{"formula": "Ga2GeS4", "sg": "C2/m", "xc": "HSE06 with spin-orbit coupling where it matters, at 300 K", "density-of-states mass of the holes in HSE06 [mₑ]": 0.82}
{"formula": "defect chalcopyrite CdAl2Te4", "xc": "HSE06 with spin-orbit coupling where it matters, at 300 K", "density-of-states mass of the holes in HSE06 [mₑ]": 0.57}
{"formula": "GaAl2P3 (gallium aluminum phosphide)", "sg": "Cc, #9", "xc": "HSE06 with spin-orbit coupling where it matters, at 300 K", "density-of-states mass of the holes in HSE06 [mₑ]": 1.26}
{"formula": "AgMgGaSe3", "sg": "C2221", "case": "carriers: holes", "xc": "HSE06 with spin-orbit coupling where it matters, at 300 K", "density-of-states mass of the holes in HSE06 [mₑ]": 1.11}
{"formula": "MgMoN2 (magnesium molybdenum nitride)", "sg": "P63/mmc, #194", "xc": "HSE06 with spin-orbit coupling where it matters, at 300 K", "density-of-states mass of the holes in HSE06 [mₑ]": 0.47}
{"formula": "Ag2MgGeTe4", "sg": "I-4", "case": "carriers: holes", "xc": "HSE06 with spin-orbit coupling where it matters, at 300 K", "density-of-states mass of the holes in HSE06 [mₑ]": 0.50}
{"formula": "BaAg2GeS4", "sg": "I-42m, #121", "xc": "HSE06 with spin-orbit coupling where it matters, at 300 K", "density-of-states mass of the holes in HSE06 [mₑ]": 0.57}
{"formula": "HgInAsSe", "sg": "R3m, #160", "xc": "HSE06 with spin-orbit coupling where it matters, at 300 K", "density-of-states mass of the holes in HSE06 [mₑ]": 0.33}